Calculated properties

ωB97M-V/SMD//B3LYP-D4 run on the third transition state in the aqueous cleavage of the Ga-O bond of Ga(OH)2(H2O)-OSi(OH)3 (a cluster model of a silicate of Ga) by HF with H3O⁺, 3 further explicit waters, etchant at 1 mol/L, its parts already together, a path on which the metal first binds the new group; at this point: Ga-O breaks finished: Ga-O Wiberg bond order (bond to the leaving group) = 0.10
r2SCAN meta-GGA run on NiAl (nickel monoaluminide) (space group Pm-3m, no. 221), under uniaxial tension along [210], all other stress components relaxed finished: strain energy (at 15% tensile strain) = 80.5 meV/atom, strain energy (at 17.5% tensile strain) = 102.8 meV/atom, strain energy (at 20% tensile strain) = 127.0 meV/atom, strain energy (at 22.5% tensile strain) = 153.3 meV/atom, strain energy (at 25% tensile strain) = 182.4 meV/atom, strain energy (at 27.5% tensile strain) = 214.4 meV/atom
r2SCAN meta-GGA run on added Ni atom in a-SrTiO3, charge state +1, EF at midgap, averaged over the lowest-energy site of each cell (remark: not checked against measurements; a learned potential made the glass) finished: solution energy (against bulk Ni) = 0.53 eV, solution energy (against a free Ni atom) = -4.06 eV
HSE06 hybrid DFT run on Ge vacancy defect near the (001) Ge/SiO2 interface, 7.7 Å into the Ge from interface 1, Ge coordination 4 (remark: one site in one model) finished: net spin moment (charge state 0) = 0.00 μB, shortest distance across the vacancy, Ge-Ge (charge state 0) = 3.20 Å
r2SCAN meta-GGA run on non-crystalline Ga-Zn oxide of metal composition Ga:Zn = 1:1, O atom (bonded to 2 Ga and 1 Zn at 1.85 to 1.91 Å), non-defective cell, melt-quench realization 4 (remark: such values missed their lab check; a learned potential made the glass) finished: quadrupole coupling C_Q of ¹⁷O = 5.45 MHz, field-gradient asymmetry η = 0.74
HSE06 hybrid DFT run on HfSiO4 (space group I41/amd), F on O's site next to P on Si's site, charge -1, spin 1/2, about C1 symmetry, nucleus: Hf with 8 O at 2.04 to 2.29 Å, 3.46 Å from the atom with the most spin (remark: this charge is never the stable one) finished: net spin on the atom (in its Voronoi cell) = 0.004 electrons, net d spin on the atom (in its PAW sphere) = 0.004 electrons
r2SCAN+rVV10 run on p(2×2)-O on Ru(0001) at a quarter monolayer in hcp hollows, band of the Ru-O stretch of O bonded to three Ru and Ti (the higher in wavenumber of 2 such; one mode per cell) at the reacting site after the step Ti(NMe2)4 → Ti(NMe2)3* + NMe2*, 1.0 nm² surface cell (remark: the product may have lower forms) finished: mean length of the stretching bonds = 2.040 Å, Cartesian force constant between the bond's two atoms (along the bond) = 8.8 eV/Å²
r2SCAN ΔSCF on r2SCAN+rVV10 geometries run on amorphous HfO2 with 6.7 F per nm², C atom (bonded to 2 H, C and Al, and to Hf of the surface) of intact adsorbed AlEt3, coverage 0.84 per nm² (remark: not checked against measurements; one small patch, and a learned potential made the glass; the surface is metastable, as it has a lower form) finished: core-level C 1s binding-energy shift (relative to C bonded to 2 H, C and Al in gaseous AlEt3) = -0.18 eV, initial-state part of the C 1s shift (relative to C bonded to 2 H, C and Al in gaseous AlEt3) = 1.18 eV, final-state (screening) part of the C 1s shift (relative to C bonded to 2 H, C and Al in gaseous AlEt3) = -1.36 eV
r2SCAN meta-GGA run on cubic yttria (space group Ia-3, no. 206), interstitial tin diffusion, path: the lowest for long-range travel, charge +4 (remark: a rival form or path lies close; not checked against measurements) finished: migration barrier at a hydrostatic volume change of -1.5% = 1.890 eV, migration barrier at a hydrostatic volume change of +1.5% = 1.671 eV, migration barrier at -2% biaxial strain in the (001) plane in the most favourable orientation = 1.658 eV, migration barrier at +2% biaxial strain in the (001) plane in the most favourable orientation = 1.171 eV, migration barrier at -1% strain under uniaxial stress along [110] in the most favourable orientation = 1.666 eV, migration barrier at +1% strain under uniaxial stress along [110] in the most favourable orientation = 1.568 eV
transition-state theory on HSE06-D3(BJ)//r2SCAN+rVV10 run on α-cristobalite SiO2(101) with 4.9 single silanols per nm², reaction Y-O-H* + LaCp3 → Y-O-La(C5H5)2* + CpH (next cycle's ligand exchange; following O-H* + YCp3 → O-Y(C5H5)2* + CpH and then O-Y(C5H5)2* + H2O → O-Y(C5H5)(OH)* + CpH and then O-Y(C5H5)(OH)* + H2O → O-Y(OH)2* + CpH; the grafted Y is bonded to three O and one OH of the surface), 1.63 nm² cell (remark: r2SCAN+rVV10 missed its lab check on barriers; a surface group had already gained or lost an atom, unlike in the equation; the products lie above the transition state; the starting fragment isn't quite the equation's) finished: log10 of the rate constant of crossing the barrier in s⁻¹ (from the adsorbed state, 100 °C) = -3.2, log10 of the rate constant of crossing the barrier in s⁻¹ (from the adsorbed state, 200 °C) = 0.0, log10 of the rate constant of crossing the barrier in s⁻¹ (from the adsorbed state, 300 °C) = 2.2, log10 of the rate constant of crossing the barrier in s⁻¹ (from the adsorbed state, 400 °C) = 3.7
RPBE//rev-vdW-DF2 run on MoOF4(ads) → MoF4(ads) + O(ads) on Mo(110) at a Zn precoverage of 14.3 nm⁻², supercell area of 1.12 nm² (remark: DFT didn't follow the whole path) finished: activation barrier from the adsorbed reactant = 1.87 eV, energy of the transition state relative to the gas-phase reactant = 1.57 eV
PBEsol ΔSCF on r2SCAN+rVV10 geometries run on hydroxylated m-ZrO2(-111) slab with 4.5 bridge-bonded OH per nm² of surface, O atom (in C6H17HfN2O; bonded to H and Hf, and to Zr of the surface) of the adsorbed product of the step O-Hf(NEtMe)3* + H2O → O-Hf(NEtMe)2(OH)* + HNEtMe (earlier: Hf(NEtMe)4 binds at O-H and loses NEtMe as HNEtMe), surface coverage 0.75 nm⁻² (remark: not checked against measurements; the product may have lower forms) finished: core-level O 1s binding-energy shift (relative to O bonded to 2 H in gaseous H2O) = -3.12 eV
r2SCAN with HSE06 band edges + a hydrogenic model with r2SCAN's band mass run on Aurivillius-phase SBT (space group Cmc2_1, no. 36), K(i) (remark: a lower state may be missing; the host's gap is unsure) finished: transition level above valence band (+1/0) = 3.77 eV, transition level below conduction band (+1/0) = 0.00 eV
r2SCAN ΔSCF run on α-aluminum oxide, C(Al)-Si(Al), charge 0, atom: C with 3 O at 1.50 Å and 1 Al at 2.10 Å, part of the defect (remark: such values missed their lab check) finished: initial-state part of the C 1s shift (relative to C on Al's site at charge +1) = -4.32 eV
transition-state theory on r2SCAN+rVV10 run on amorphous GeO2, one H2O molecule, at one cell's bottleneck, in a ring of 9 Ge and 9 O atoms, centred 2.26 Å from the nearest atom of the undisturbed glass, closest contact H to O 1.86 Å (remark: not checked against measurements; a learned potential made the glass; may hold only below about 10^-1 Pa; a lower path may be missing; uncertain by an order of magnitude or more; a real film may be far more permeable) finished: log10 of the permeability in mol/(m s Pa) (that cell's, dilute gas, 25 °C) = -13.5
r2SCAN (VASP) run on BAs (boron arsenide) (space group F-43m, no. 216), Sb solute atom at an B lattice site, coherent TB on (111),, rotation twin boundary, defect charge 0, with respect to the same defect in the bulk (remark: not checked against measurements) finished: site energy (1.1 Å from the fault's middle towards the anion face, in hexagonal stacking) = -0.009 eV, site energy (1.7 Å from the fault's middle towards the cation face, in cubic stacking) = -0.389 eV, site energy (3.8 Å from the fault's middle towards the anion face, in cubic stacking) = 0.077 eV, site energy (4.5 Å from the fault's middle towards the cation face, in cubic stacking) = 0.020 eV, site energy (6.6 Å from the fault's middle towards the anion face, in cubic stacking) = -0.003 eV
HSE06 hybrid DFT run on near-interfacial C_i defect in the SiO2-on-4H-SiC(1-100) structure, 1.0 Å into the amorphous SiO2 from interface 2, bonded to 1 C + 1 O at charge +2, bonded to 1 C + 1 O + 1 Si at charge -2 (remark: one site in one model; this method missed its lab check) finished: isotropic C-13 hyperfine coupling of the atom with the most spin (charge state -1) = 65.6 MHz
r2SCAN meta-GGA run on NbSi2 (niobium disilicide) (space group P6_222, no. 180), ruthenium diffusing by the vacancy mechanism, substituting for Nb, as a complex with a vacant Nb site finished: Bader charge of Ru (at the transition state) = -0.71 e, magnetic moment of Ru (at the transition state) = 0 μB, relaxation volume (at the transition state) = -2.2 Å³, shortest Ru-Si distance (at the transition state) = 2.41 Å
DFT-LDA run on perovskite BaTiO3 with 1 Mg and 1 W both substituting for Ti per 8 formula units, lowest-energy configuration found, zero stress, space group Cm, pseudocubic axes with a ≤ b ≤ c (remark: not checked against measurements) finished: lattice constant a = 3.959 Å, lattice constant b = 3.959 Å, lattice constant c = 3.972 Å, volume per formula unit = 62.27 Å³, mean bond angle at the anions that join octahedra = 175.9 degrees
ωB97X-D3(BJ) run on the transition state of the gas-phase oxidative addition Rh(Me-amd)(CO)2 + CH3CH2I → Rh(Me-amd)(C2H5)I(CO)2, singlet path; Me-amd: N,N'-dimethylacetamidinate finished: magnitude of the imaginary frequency = 468 cm-1, total Hirshfeld charge on the first reactant's atoms = 0.02 e
RPBE run on O diffusion along the coincidence interface of Mo(110) with Si-terminated 3C-SiC(111), 6:5 heterointerface supercell, azimuthal angle 19.5°, misfit strain of 2.3% and 0.2% accommodated in SiC (remark: the same calculation in r2SCAN missed its lab check; an idealized interface) finished: migration barrier of the interstitial O (along [-111]) = 1.50 eV, migration barrier of the interstitial O (along [1-12]) = 1.62 eV
RPBE at r2SCAN's lattice run on wurtzite ZnO (space group P63mc), N on O's site next to a vacancy of O, charge +2, Cs symmetry finished: mean distance from N to 2 Zn neighbours (for the defect's N) = 1.891 Å
TASK run on a Si vacancy with added 2 H near the interface of Si4O5N2 on Si(001), 1.0 Å into the Si from interface 1 (remark: one site in one model; one charge is only metastable; the same calculation in HSE06 missed its lab check) finished: transition level above valence band of Si (+2/+1) = -0.30 eV, transition level above valence band of Si (-1/-2) = 1.44 eV
LAK on r2SCAN geometries run on amorphous InGaZnO4 with a low mass density of 5.53 g cm⁻³, O atom (bonded to 3 In; 3.17 Å from the defect) at an O vacancy with one H 2.7 Å away (charge -1; as H on metal; the missing O was bonded to 2 In and 1 Zn; the metals nearest to the vacant site are Zn at 1.7 Å, In at 1.7 Å, In at 2.3 Å, Zn at 3.2 Å and In at 3.3 Å) (remark: such values missed their lab check; a learned potential made the glass; metals trap two of the electrons, and in HSE06 such forms are almost never as stable as charge +1) finished: quadrupole coupling C_Q of ¹⁷O = 3.64 MHz
HSE06 on r2SCAN geometries run on In-doped ZnSe (F-43m, 6.25% of Zn sites substituted, 1.4×10²¹ cm⁻³), neutral dopants arranged periodically, fixed undoped r2SCAN cell, without spin-orbit interaction (remark: not checked against measurements; its carriers are neither clearly free nor bound; the conduction band edge is ill-defined) finished: shift on doping of the lowest level into which the conduction band edge splits (majority spin) = -0.523 eV, spectral weight of the lowest level into which the conduction band edge splits (majority spin) = 75 %, shift on doping of the second-lowest level into which the conduction band edge splits (majority spin) = 0.781 eV, spectral weight of the second-lowest level into which the conduction band edge splits (majority spin) = 24 %
HSE06 hybrid DFT run on Ga on As's site near the interface of Al2O3 on As-terminated GaAs(001), 1.5 Å into the GaAs from interface 2, the lower As-terminated (001) face of GaAs against Al2O3, at a site bonded to 1 Al + 1 As + 2 Ga (remark: one site in one model; includes a wider rearrangement of the stack; not converged with the cell's size; this method missed its lab check) finished: transition level above valence band of GaAs (+2/0) = 0.35 eV, transition level below conduction band of GaAs (+2/0) = 0.90 eV, transition level above valence band of amorphous Al2O3 (+2/0) = 4.00 eV, transition level below conduction band of amorphous Al2O3 (+2/0) = 1.44 eV
harmonic transition-state theory on optB88-vdW//rev-vdW-DF2 run on surface reaction WCl6_ad → WCl5_ad + Cl_ad on Si-terminated WSi2(112) (tetragonal phase) in the presence of 18.5 coadsorbed W per nm², supercell area of 1.24 nm² (remark: the same calculation in rev-vdW-DF2 missed its lab check on clean surfaces' barriers; the layer is metastable; only an estimate, as no saddle converged) finished: log10 of the reaction probability per collision from the gas (300 °C) = 0.0
transition-state theory with Eckart tunneling on PW6B95-D3(BJ)//ωB97X-D3(BJ) run on gas-phase silylation Ir(hfac)(CO)2 + Si2H6 → Ir(SiH3)(CO)2 + SiH3OC(CF3)(CHC(CF3)(O)), hfac: hexafluoroacetylacetonate (remark: not checked against measurements) finished: log10 of the rate constant in cm³ molecule⁻¹ s⁻¹ (100 °C, high-pressure limit) = -25.4, log10 of the rate constant in cm³ molecule⁻¹ s⁻¹ (200 °C, high-pressure limit) = -23.2, log10 of the rate constant in cm³ molecule⁻¹ s⁻¹ (300 °C, high-pressure limit) = -21.7, log10 of the rate constant in cm³ molecule⁻¹ s⁻¹ (400 °C, high-pressure limit) = -20.7
GGA-PBEsol run on Cl diffusion along the coincidence interface of Ru(0001) with Si-terminated 3C-SiC(111), 4:3 heterointerface supercell, azimuthal angle 30°, misfit strain of 1.4% and 1.4% accommodated in SiC (remark: the same calculation in r2SCAN missed its lab check; an idealized interface) finished: migration barrier of the pair of substitutional Cl and a vacancy on Ru sites (along [2-1-10]) = 2.54 eV, migration barrier of the pair of substitutional Cl and a vacancy on Ru sites (along [01-10]) = 2.54 eV, migration barrier of the Cl interstitial or interstitialcy (along [2-1-10]) = 1.39 eV, migration barrier of the Cl interstitial or interstitialcy (along [01-10]) = 1.39 eV
ωB97M-V/C-PCM//B3LYP-D4 run on wet-chemical oxidation of the Si-Si bond in the native-oxide-on-silicon model cluster SiH(OSiH3)(SiH3)-SiH3 by aqueous H2O2 containing NH3, stepwise oxidation mechanism, with 3 additional explicit waters, etchant as a preformed complex at 1 M (remark: this method missed its lab check; the change with temperature is unreliable) finished: log10 of the Eyring rate per bond in s⁻¹ (80 °C, 1 mol/L of preassociated etchant) = 3.0
CCSD(T)//ωB97X-D3(BJ) run on the gas-phase ligand exchange NbHCl4 + AlH3 → NbH2Cl3 + AlH2Cl (remark: not checked against measurements) finished: reaction enthalpy at 298 K = -35.3 kJ/mol
r2SCAN-D4/SMD//B3LYP-D4 with 12 explicit outer waters run on the aqueous equilibrium [Pb(C6H4O2)(H2O)2] ⇌ [Pb(C6H4O2)(OH)]⁻ + H2O + H⁺, ligand, in any protonation state: catecholate (remark: the same calculation in ωB97M-V/SMD missed its lab check; the method's mean absolute error on like measurements is 2.6 log units) finished: pKa at 25 °C = 8.4